First-principles data

We ran ωB97M-V/SMD//B3LYP-D4 on aqueous-phase Ge–H bond breaking by F⁻ attack on a Ge(GeH3)F2–H cluster representing germanium (3 additional explicit water molecules, 1 M etchant, associative mechanism) (remark: this method missed its lab check) and found that its ΔE_el(separated reactants → reactant complex) is -26.5 kJ/mol, its ΔE_el (separated reactants → INT1 adduct) is -65.6 kJ/mol, its relative electronic energy of TS2 (Ge–O bond forming, separated reactants = 0) is -9.4 kJ/mol, its electronic energy ΔE of intermediate 2 (adduct) referenced to the free reactants is -16.6 kJ/mol, its electronic energy of the third transition state relative to the separated reactants (Ge-H breaks and 3 H transfers) is 78.6 kJ/mol and its E_elec(PC) rel. to isolated reactants is -70.2 kJ/mol. When interstitial hydrogen in amorphous indium gallium zinc oxide (In:Ga:Zn = 5:1:3) (model 2 (168 atoms/cell)) is calculated with HSE06 (remark: a learned potential made the glass; not checked against measurements; the RPA puts such levels lower in energy), the depth of the (+1/-1) level below the conduction band edge with each charge state at its most stable site and only the hydride counted at -1 is -1.02 eV and the depth of the thermodynamic transition level ε(+1/-1) below the CBM, using the most stable site for each charge is -0.83 eV. We ran PBE0-D3(BJ) on gaseous cyclo[CH2CH2CH2CH2CH2CH2] and found that its dipole moment μ is 0.00 D, its HOMO energy is -8.30 eV, its computed HOMO–LUMO separation is 8.17 eV, its E_ZPE is 447.7 kJ/mol and its entropy S°(T) at T = 298 K is 297 J/(mol K). We ran r2SCAN+rVV10 on the reaction EtOH → OEt* + H* (by O-H scission; EtOH = ethanol) on bare Mo(110) (1.12 nm² cell) (remark: not checked against measurements) and found that its ΔE_r for forming the adsorbed products from the non-interacting reactants is -2.75 eV.